Calculated properties

When an O atom (bonded to 2 In and 2 Ga; 3.92 Å from the defect) at interstitial H (charge -1; as a hydroxyl; nearest metals Ga at 2.4 Å, Ga at 2.5 Å, In at 2.6 Å, In at 2.9 Å and Ga at 3.3 Å) in amorphous In-Ga-Zn oxide (In:Ga:Zn = 3:2:1) is calculated with HSE06 on r2SCAN geometries (remark: such values missed their lab check; a learned potential made the glass; metals trap two of the electrons, and in HSE06 such forms are almost never as stable as charge +1), the NQCC C_Q for ¹⁷O is 2.69 MHz. We ran r2SCAN with semicore states on an O atom (bonded to 3 Ga at 1.87 to 1.98 Å) in amorphous gallium zinc oxide with an atomic Ga:Zn ratio of 5:1 (quenched, defect-free, sample ID 4) (remark: such values missed their lab check; a learned potential made the glass) and found that its NQCC C_Q for ¹⁷O is 5.14 MHz. When an O atom (bonded to 4 In; 3.49 Å from the defect) at interstitial H (charge -1; as a hydroxyl; nearest metals In at 2.5 Å, In at 2.6 Å, In at 2.7 Å, Ga at 2.8 Å and Ga at 3.1 Å) in amorphous In-Ga oxide (In:Ga = 2:1) is calculated with HSE06 on r2SCAN geometries (remark: such values missed their lab check; a learned potential made the glass; metals trap two of the electrons, and in HSE06 such forms are almost never as stable as charge +1; includes a lasting rearrangement of the glass), the NQCC C_Q for ¹⁷O is -2.41 MHz. When an O atom (bonded to 2 In, 1 Ga and 1 Zn; 3.56 Å from the defect) at interstitial H (charge +1; as a hydroxyl; nearest metals Ga at 2.4 Å, Ga at 2.5 Å, Ga at 2.6 Å, In at 2.8 Å and Zn at 2.8 Å) in amorphous InGaZnO_x (In/Ga/Zn molar ratio 2/3/1) is calculated with HSE06 on r2SCAN geometries (remark: such values missed their lab check; a learned potential made the glass), the NQCC C_Q for ¹⁷O is -2.26 MHz.